Formula & Symmetry & System & Method & Remark & Work function [eV] \\
\hline
TiNb₂Ru₃(101) surface & P4/mmm, tetragonal & 11.6 Å thick layer & OFR2 & - & 4.12 \\
TaNb₂Al₉(100) surface & C2/m, monoclinic & 8.6 Å thick layer & TASK & - & 3.93 \\
Ca₄Rh₂Zn₃(100) surface & C2/m, monoclinic & 14.5 Å thick layer & DFT-r2SCAN & - & 2.50 \\
AuCuNi₃Sn₂(010) surface & Cm, monoclinic & 9.8 Å thick layer & N12 & - & 4.21 \\
Zr3CoNi2Al3 & - & (10-10) film, about 12 Å thick (on the ordered crystal's own axes), with Pd for the outermost Ni & DFT-HSE06 & - & 3.67 \\
LaPdAgSn2 & P4/nmm & (100) surface, 6.8 Å film & DFT-HSE06 & - & 3.86 \\
GeTiTe₃ & - & two-dimensional structure & DFT-r2SCAN & doubtful: a missing or small moment may come from starting with too little spin, or none & 4.52 \\
SrNi₄P₂(001) surface & P4₂/mnm, tetragonal & 8.7 Å thick layer & r²SCAN+rVV10 & - & 3.59 \\
MnCoSn₄(100) surface & I422, tetragonal & 9.6 Å thick layer & DFT-PBEsol & - & 4.31 \\
SrPtAl2 & R-3m & (11-20) surface, 4.3 Å film & MGGAC & - & 2.52 \\
ordered Hf₀.₅Zr₂.₅Ru₂(110) surface & P4/mmm, tetragonal & 6.9 Å thick layer & optB88-vdW & - & 4.44 \\
TiWO₃(100) surface & C2/m, monoclinic & 5.2 Å thick layer & DFT-PBEsol & - & 4.73 \\
Mo4BSi & P4/mcc & (101) surface, 5.5 Å film & DFT (LDA) & - & 4.64 \\
Mg₃Au₂In(110) surface & Pmc2₁, orthorhombic & 11.9 Å thick layer & DFT-PBEsol & - & 3.93 \\
Y₂Pt₆Al & - & film with its surfaces parallel to the (001) planes, roughly 12 angstroms thick, using the ordered phase's crystallographic axes & MS1 & - & 4.74 \\
TiSi(010) surface & Cmmm, orthorhombic & 8.3 Å thick layer & r²SCAN+rVV10 & - & 3.61 \\
Co₂AgCu(112̄0) surface & R3̄m, rhombohedral & 6.5 Å thick layer & DFT-r2SCAN & - & 4.25 \\
Ba3Au4Cu2 & C2/m & (010) surface, 9.2 Å film & DFT-HSE06 & - & 2.75 \\
Cr₂CoC(010) surface & Pnma, orthorhombic & 9.7 Å thick layer & DFT-PBEsol & - & 3.66 \\
IrRh₂Pt(112̄0) surface & R3̄m, rhombohedral & 4.1 Å thick layer & DFT-PBEsol & - & 4.89 \\
NaCuF₃(001) surface & Pnma, orthorhombic & 5.4 Å thick layer & SOGGA & doubtful & 5.58 \\
ScGe₂(100) surface & Cmcm, orthorhombic & 5.8 Å thick layer & BEEF-vdW & - & 4.16 \\
La₃In₂Ge & - & film with its surfaces parallel to the (101̄0) planes, roughly 9 angstroms thick, using the ordered phase's crystallographic axes & MS-PBEl & - & 2.94 \\
PtPd2Ni4 & R3m & (11-20) surface, 6.6 Å film & DFT-r2SCAN & - & 4.53 \\
Zr₂WTiTe₈ & C2/m, monoclinic & two-dimensional structure, layer number N = 1 & rVV10 & - & 4.82 \\
B1 NpSe(001) surface & - & 11.4 Å thick layer & DFT-PBEsol & - & 3.10 \\
TaSn₃S₂Se₆ & P2/m, monoclinic & two-dimensional structure, layer number N = 1 & r²SCAN+D3(BJ)+SOC & doubtful & 5.43 \\
Ba₃Ga₂Ge₂(010) surface & Immm, orthorhombic & 10.0 Å thick layer & DFT-HSE06 & - & 2.83 \\
RhAuCuZn(110) surface & F4̄3m, cubic & 8.5 Å thick layer & DFT-PBEsol & - & 4.95 \\
SrY₄In₅(110) surface & P4/mmm, tetragonal & 10.6 Å thick layer & DFT-r2SCAN & - & 3.48 \\
ordered W₀.₅Mo₀.₅S₂ & - & substitutional vanadium impurity at the molybdenum site in a sheet, substituted fraction x = 1/6 & DFT-PBEsol & doubtful & 5.88 \\
WCr₂ & - & film with its surfaces parallel to the (001) planes, around 13 Å in thickness & DFT (LDA) & - & 4.11 \\